First-principles data

Calculations on In4SnS8 (R3m) with DFT-r2SCAN yield a strongest infrared line of 208 cm-1, a strongest infrared line's intensity of 2306 km/mol, a total infrared intensity of 5209 km/mol and a highest polar longitudinal frequency of 353 cm-1.